Compound & System & Functional & Remark & Result \\
\hline
bare W(110) & reaction CoCp(CO)2 → Co(C5H5)(CO)* + CO* (CoCp(CO)2 = dicarbonyl(cyclopentadienyl)cobalt), 1.13 nm² cell, gas at 10 Pa & transition-state theory on r²SCAN+rVV10 & this method missed its lab check on sticking probabilities; an upper limit; no saddle was found; the adsorbed molecule has a nearly broken bond & log10 of the net rate per site in s⁻¹, ignoring competing reactions (150 °C) 4.3; log10 of the net rate per site in s⁻¹, ignoring competing reactions (250 °C) 4.2; log10 of the net rate per site in s⁻¹, ignoring competing reactions (350 °C) 4.2; log10 of the net rate per site in s⁻¹, ignoring competing reactions (450 °C) 4.2 \\
a-SiO2 with an OH site density of 4.1 sites/nm² & reaction O-H* + Mo(PhEt)2 → O-Mo(PhEt)(PhEt·H)* (Mo(PhEt)2 = bis(ethylbenzene)molybdenum) at a full inhibitor layer of acetic acid (bound by AcOH + OH* → C2H3O2* + H2O; 3.4 per nm²), less one molecule per cell,, in-plane cell area 1.45 nm², pressure of the gas 10 Pa & transition-state theory on rev-vdW-DF2//r²SCAN+rVV10 & not checked against measurements; a structure isn't fully relaxed; an unconfirmed saddle; one patch of a glass that a learned potential made; the product can fall back, so it assumes a further step that takes 1 s; the slab has a lower form; with estimated vibrations & log10 of the net rate per site in s⁻¹, ignoring competing reactions (150 °C) -25.7; log10 of the net rate per site in s⁻¹, ignoring competing reactions (250 °C) -23.8; log10 of the net rate per site in s⁻¹, ignoring competing reactions (350 °C) -22.5 \\
Pt(111) (clean surface) & reaction Ru(tmm)(CO)3 → Ru(tmm)(CO)2* + CO* (Ru(tmm)(CO)3 = tricarbonyl(trimethylenemethane)ruthenium) at a full inhibitor layer of (dimethylamino)trimethylsilane (bound by SiMe3(NMe2) → SiC5H14N* + ½ H2; 1.8 per nm²), in-plane cell area 1.67 nm², pressure of the gas 10 Pa & transition-state theory on optB88-vdW//r²SCAN+rVV10 & not checked against measurements; from a constrained structure, not a true saddle; the inhibitors move aside, over an unknown barrier; the top may be a constrained point on the way into the layer; with estimated vibrations & log10 of the net rate per site in s⁻¹, ignoring competing reactions (150 °C) -8.3; log10 of the net rate per site in s⁻¹, ignoring competing reactions (250 °C) -7.1; log10 of the net rate per site in s⁻¹, ignoring competing reactions (350 °C) -6.2 \\
a-Si3N4 slab terminated by NH2 (4.3 nm⁻²) and NH (4.3 nm⁻²) & reaction [C2H3O2]* + Ru(chd)(CO)3 → [C2H3O2]Ru(chd)(CO)2* + CO (Ru(chd)(CO)3 = tricarbonyl(1,3-cyclohexadiene)ruthenium) at a full inhibitor layer of acetic acid (bound by AcOH + NH2* → C2H3O2* + NH3; 4.3 per nm²), less one molecule per cell,, in-plane cell area 1.16 nm², pressure of the gas 10 Pa & transition-state theory on HSE06-D3(BJ)//r²SCAN+rVV10 & not checked against measurements; from a constrained structure, not a true saddle; its edge-sharing tetrahedra may be unusually reactive; one patch of a glass that a learned potential made; the separated products may be too high; the slab has a lower form; with estimated vibrations & log10 of the net rate per site in s⁻¹, ignoring competing reactions (150 °C) -15.5; log10 of the net rate per site in s⁻¹, ignoring competing reactions (250 °C) -12.6; log10 of the net rate per site in s⁻¹, ignoring competing reactions (350 °C) -10.7 \\
a-HfO2 with an OH site density of 6.7 sites/nm² & reaction Hf(NMe2)4 → HfC8H24N4(H)* (in which the surface's O-H bond parts, with what it took from the surface in brackets; Hf(NMe2)4 = tetrakis(dimethylamido)hafnium) at a full inhibitor layer of aniline (bound by aniline + OH* → C6H6N* + H2O; 4.2 per nm²), in-plane cell area 1.19 nm², pressure of the gas 10 Pa & transition-state theory on rev-vdW-DF2//r²SCAN+rVV10 & not checked against measurements; a product has no bond to the surface, and might desorb; one patch of a glass that a learned potential made; the product can fall back, so it assumes a further step that takes 1 s; with estimated vibrations & log10 of the net rate per site in s⁻¹, ignoring competing reactions (150 °C) -18.4; log10 of the net rate per site in s⁻¹, ignoring competing reactions (250 °C) -18.8; log10 of the net rate per site in s⁻¹, ignoring competing reactions (350 °C) -19.1 \\
Mo(110) (clean surface) & reaction [C4H7O]* + Hf(NMe2)4 → NMe2* + [C4H7O]Hf(NMe2)3* (Hf(NMe2)4 = tetrakis(dimethylamido)hafnium) at a full inhibitor layer of butanal (bound by butanal → C4H7O* + ½ H2; 5.9 per nm²), in-plane cell area 1.54 nm², pressure of the gas 10 Pa & transition-state theory on r²SCAN+rVV10 & not checked against measurements; from a constrained structure, not a true saddle; the final products' energy is unknown; with estimated vibrations & log10 of the net rate per site in s⁻¹, ignoring competing reactions (150 °C) -68.2; log10 of the net rate per site in s⁻¹, ignoring competing reactions (250 °C) -56.4; log10 of the net rate per site in s⁻¹, ignoring competing reactions (350 °C) -48.3 \\
Cu(111) (clean surface) & reaction PhNMe2 → C8H10N* + H* (by C-H scission; PhNMe2 = N,N-dimethylaniline), in-plane cell area 0.88 nm², pressure of the gas 10 Pa & transition-state theory on r²SCAN+rVV10 & this method missed its lab check on sticking probabilities; assumes that the H is carried off & log10 of the net rate per site in s⁻¹, ignoring competing reactions (150 °C) 0.3; log10 of the net rate per site in s⁻¹, ignoring competing reactions (250 °C) 1.5; log10 of the net rate per site in s⁻¹, ignoring competing reactions (350 °C) 1.2; log10 of the net rate per site in s⁻¹, ignoring competing reactions (450 °C) 1.0 \\
a-MoO3 with 4.1 OH/nm² (Mo native oxide model) & reaction Ru(tmm)(CO)3 → Ru(tmm)(CO)2* + CO (Ru(tmm)(CO)3 = tricarbonyl(trimethylenemethane)ruthenium) at a full inhibitor layer of acetic acid (bound by AcOH + OH* → C2H3O2* + H2O; 4.1 per nm²), less one molecule per cell,, in-plane cell area 1.46 nm², pressure of the gas 10 Pa & transition-state theory on r²SCAN+rVV10 & not checked against measurements; a structure isn't fully relaxed; from a constrained structure, not a true saddle; one patch of a glass that a learned potential made; the reference layer relaxed to a lower form; the separated products may be too high; with estimated vibrations & log10 of the net rate per site in s⁻¹, ignoring competing reactions (150 °C) -15.1; log10 of the net rate per site in s⁻¹, ignoring competing reactions (250 °C) -12.2; log10 of the net rate per site in s⁻¹, ignoring competing reactions (350 °C) -10.3 \\
bare Ru(0001) & reaction benzotriazole → C6H4N3* + H* (by N-H scission), 1.01 nm² cell, gas at 10 Pa & transition-state theory on rev-vdW-DF2//r²SCAN+rVV10 & this method missed its lab check on sticking probabilities; with estimated vibrations & log10 of the net rate per site in s⁻¹, ignoring competing reactions (150 °C) 4.4; log10 of the net rate per site in s⁻¹, ignoring competing reactions (250 °C) 4.3; log10 of the net rate per site in s⁻¹, ignoring competing reactions (350 °C) 4.3; log10 of the net rate per site in s⁻¹, ignoring competing reactions (450 °C) 4.3 \\
amorphous Al2O3 with 7.2 OH per nm², carrying the product of O-H* + MoOCl4 → O-MoOCl3* + HCl & reaction MoOCl3* + H2 → MoHOCl2* + HCl, 1.11 nm² cell, gas at 10 Pa & transition-state theory on rev-vdW-DF2//r²SCAN+rVV10 & not checked against measurements; one patch of a glass that a learned potential made; the slab has a lower form & log10 of the net rate per site in s⁻¹, ignoring competing reactions (150 °C) -8.9; log10 of the net rate per site in s⁻¹, ignoring competing reactions (250 °C) -6.8; log10 of the net rate per site in s⁻¹, ignoring competing reactions (350 °C) -5.3; log10 of the net rate per site in s⁻¹, ignoring competing reactions (450 °C) -4.2 \\
clean TiN(100) surface & reaction [C2H3O2]* + WF6 → F* + [C2H3O2]WF5* at a full inhibitor layer of acetic acid (bound by AcOH → C2H3O2* + ½ H2; 5.6 per nm²), less one molecule per cell,, in-plane cell area 1.78 nm², pressure of the gas 10 Pa & transition-state theory on optB88-vdW//r²SCAN+rVV10 & not checked against measurements; from a constrained structure, not a true saddle; other bonds change too; the product can fall back, so it assumes a further step that takes 1 s; with estimated vibrations & log10 of the net rate per site in s⁻¹, ignoring competing reactions (250 °C) -14.0; log10 of the net rate per site in s⁻¹, ignoring competing reactions (400 °C) -10.9; log10 of the net rate per site in s⁻¹, ignoring competing reactions (550 °C) -9.4 \\
amorphous Si2N2O surface terminated with 1.7 NH2, 3.4 OH and 3.4 NH groups per nm² & reaction N-H* + SiHCl3 → N-SiHCl2* + HCl, in-plane cell area 1.18 nm², pressure of the gas 10 Pa & transition-state theory on HSE06-D3(BJ)//r²SCAN+rVV10 & r2SCAN+rVV10 missed its lab check on sticking probabilities; includes a surface proton's move; its edge-sharing tetrahedra may be unusually reactive; one patch of a glass that a learned potential made; the product isn't quite the equation's; the slab has a lower form; with estimated vibrations & log10 of the net rate per site in s⁻¹, ignoring competing reactions (150 °C) -0.5; log10 of the net rate per site in s⁻¹, ignoring competing reactions (250 °C) -0.5; log10 of the net rate per site in s⁻¹, ignoring competing reactions (350 °C) -0.5; log10 of the net rate per site in s⁻¹, ignoring competing reactions (450 °C) -0.5 \\